WMoS3Se, sheet
functional: MACE-MPA-0 (machine-learned potential)
enthalpy of formation: -0.8 eV per atom

Bi1 Lu1 O1 S2 (space group P4/nmm)
functional: PBE+D3(BJ)
remark: doubtful: the k-points may have missed a band edge, or a crossing of bands
calculated minimum direct band gap: 0.852 eV

ordered Hg0.5Zn0.5Se (space group P3m1)
functional: LDA
remark: doubtful: it includes the strain energy of another functional's geometry
enthalpy of formation: -0.3 eV per atom

RuFe (space group Cm), +0.5% biaxial strain in the (001) plane
functional: PBE+rVV10L
remark: doubtful
calculated bandgap: 0.0 eV

Sc2GaN3 (space group P-3m1), +1.2% biaxial strain in the (0001) plane
functional: PBEsol
CBM effective mass: 0.39 m_e

Zn8S5Se3 (space group P3m1), -1% biaxial strain in the (0001) plane
functional: r2SCAN
CBM effective mass: 0.17 m_e

orthorhombic LaTiO3 (space group Pnma), +1.5% biaxial strain in the (001) plane, other dimensions held
functional: PBEsol
mean nearest-neighbour distance: 2.109 Å
shortest O–neighbor distance in the first coordination shell: 2.018 Å
maximum first-shell O–neighbour separation r_max: 2.022 Å

F1 Mg2 Sc1 Se3 (space group P-6m2), under biaxial strain of -1.5% in the (0001) plane
functional: WC
strain energy: 4.931 meV/atom
mean in-plane normal stress in the tension-positive convention: -2.950 GPa